1. an intermediate of the gas-phase ligand exchange CrO2Cl2 + BH3 → CrH(O)2Cl + BH2Cl, singlet, with both the old and the new bonds: r2SCAN-D4//ωB97X-D3(BJ) (remark: not checked against measurements) H$_{rel}$ (298 K, separated reactants as zero) -46.4 kJ mol⁻¹
2. substitutional Ga at a top-layer Si site of the Si-terminated tetragonal WSi$_2$(112) surface: rev-vdW-DF2 (remark: this method missed its lab check on pure metals) substitutional incorporation energy (Ga source: gaseous GaH$_3$ minus 3/2 H$_2$, Si sink: crystalline Si) -1.83 eV, E$_{seg}$ (vs. equivalent site 4.4 Å deep, negative when this site is preferred) -0.98 eV
3. Br-transfer step from adsorbed SiBr$_3$ to the W(110) surface, SiBr$_3$* → SiBr$_2$* + Br*: optB88-vdW//rev-vdW-DF2 (remark: the same calculation in rev-vdW-DF2 missed its lab check; a reactant or product has no intact minimum; further bonds break past the saddle) activation energy from the adsorbed reactant 0.03 eV
4. gas-phase ion-pair formation e⁻ + GaMe2Br → GaMeBr⁺ + CH3⁻ + e⁻: CCSD(T)//ωB97X-D3(BJ) (remark: not checked against measurements) E$_{th}$ (thermochemical, 0 K) 10.03 eV